Task: estimate the r2SCAN result for Nb5GaSb2 [I4/mcm].
Answer: mass that the first step takes up as H2 0.16 %